formula & system & method & remark & change in adsorption energy from the clean surface (positive if weaker) [eV] \\
\hline
SiH2CH3 adsorbed on Si-terminated tetragonal MoSi2(112) precovered with 3.6 (Cp) per nm² & surface cell area 1.65 nm² & rev-vdW-DF2 & this method missed its lab check on clean surfaces; the layer rearranges into a higher form than its reference, and a lower one may exist; the search may have missed a lower arrangement of the layer; the clean surface's cell may differ in width & 0.79 \\
WCl5 adsorbed on the silicon-terminated (112) face of tetragonal WSi2 already covered with 5.6 iodine atoms per square nanometer & surface cell area 1.24 nm² & rev-vdW-DF2 & this method missed its lab check on clean surfaces; the surface itself rearranges; the layer rearranges into a higher form than its reference, and a lower one may exist; the layer has a lower arrangement that the search missed; may include a further rebuilding of the surface; it binds differently on the clean surface & 2.36 \\
atomic N adsorbed on Ru(0001) precovered with 1.3 hfac per nm² & 1.59 nm² cell, hfac: hexafluoroacetylacetonate & rev-vdW-DF2 & this method missed its lab check on clean surfaces; the clean surface's cell may differ in width & -0.05 \\
SiH2Cl adsorbed on Co/Si-terminated CoSi(100) precovered with 1.3 iPr-amd per nm² & 1.56 nm² cell, iPr-amd: N,N'-diisopropylacetamidinate & rev-vdW-DF2 & this method missed its lab check on clean surfaces; the clean surface's cell may differ in width & -0.19 \\
Rh(C2H4)2(acac) adsorbate on Rh(211) in the presence of 5.6 pre-adsorbed CH3 per nm² & 1.78 nm² cell, acac: acetylacetonate & RPBE//rev-vdW-DF2 & the same calculation in rev-vdW-DF2 missed its lab check on clean surfaces; it binds differently on the clean surface & 2.88 \\
Al(CH3CH(CH2)CH3)3 adsorbed on Al-terminated θ-CuAl2(001) precovered with 2.7 (Cp) per nm² & 1.83 nm² cell & optB88-vdW//rev-vdW-DF2 & the same calculation in rev-vdW-DF2 missed its lab check on clean surfaces; an adsorbed state may be short-lived; it binds differently on the clean surface & -0.06 \\
SiH2I2 on Si-precovered (11.8 nm⁻²), Si-terminated TaSi2(10-12) & surface cell area 1.53 nm² & r²SCAN+rVV10//rev-vdW-DF2 & the same calculation in rev-vdW-DF2 missed its lab check on clean surfaces; an adsorbed state may be short-lived; it may split as it lands; it binds differently on the clean surface & 0.47 \\
HCOOH* on PhEt-covered Mo(321) (1.2 PhEt nm⁻²) & 1.67 nm² cell, PhEt: ethylbenzene & RPBE//rev-vdW-DF2 & the same calculation in rev-vdW-DF2 missed its lab check on clean surfaces; the clean surface's cell may differ in width & 0.12 \\
(CH3)2NNH2 on iridium(111) with a Me-amd precoverage of 2.5 per nm² & 1.61 nm² cell, Me-amd: N,N'-dimethylacetamidinate & r²SCAN+rVV10//rev-vdW-DF2 & the same calculation in rev-vdW-DF2 missed its lab check on clean surfaces; the clean surface's cell may differ in width & 0.89 \\
Co(CO)3(NO) adsorbed on Si-terminated CoSi2(111) precovered with 5.4 CH3 per nm² & 1.12 nm² cell & RPBE//rev-vdW-DF2 & the same calculation in rev-vdW-DF2 missed its lab check on clean surfaces; the surface itself rearranges; it binds differently on the clean surface & 0.47 \\
SiH2Cl2 adsorbate on Si-terminated NbSi2(10-12) bearing 16.3 F atoms nm⁻² & surface cell area 1.53 nm² & rev-vdW-DF2 & this method missed its lab check on clean surfaces; the surface itself rearranges; the layer rearranges into a lower form than its reference; it may split as it lands; an adsorbed state may be short-lived; may include a further rebuilding of the surface; it binds differently on the clean surface & 0.56 \\
SiH2Cl2 on NiSi(111) (Ni/Si termination) precovered by N,N′-diisopropylacetamidinate at 1.3 per nm² & 1.54 nm² cell, iPr-amd: N,N'-diisopropylacetamidinate & rev-vdW-DF2 & this method missed its lab check on clean surfaces; the clean surface's cell may differ in width & -0.13 \\
Ni(CH2CHCH2)Cp adsorbed on Si-terminated NiSi2(111) precovered with 5.2 CH2CHCH2 per nm² & surface cell area 1.15 nm² & r²SCAN+rVV10//rev-vdW-DF2 & the same calculation in rev-vdW-DF2 missed its lab check on clean surfaces; the search may have missed a lower arrangement of the layer; it binds differently on the clean surface & 1.30 \\
Si2H6 adsorbate on Si-terminated Mo3Si(110) bearing 5.9 I atoms nm⁻² & surface cell area 1.35 nm² & RPBE//rev-vdW-DF2 & the same calculation in rev-vdW-DF2 missed its lab check on clean surfaces; it may split as it lands; an adsorbate has partly split; it binds differently on the clean surface & 0.97 \\
Ti(CH3)Cl3* on Si-terminated C54-TiSi2(111) precovered with 8.8 Si*/nm² & surface cell area 1.36 nm² & optB88-vdW//rev-vdW-DF2 & the same calculation in rev-vdW-DF2 missed its lab check on clean surfaces; an adsorbed state may be short-lived & 0.53 \\
Al(CH3)2Cl on NiAl(110) with mixed Al/Ni termination and a dmap precoverage of 2.4 per nm² & 1.64 nm² cell, dmap: 1-dimethylamino-2-propoxide & optB88-vdW//rev-vdW-DF2 & the same calculation in rev-vdW-DF2 missed its lab check on clean surfaces; the layer has a lower arrangement that the search missed; the clean surface's cell may differ in width & 0.42 \\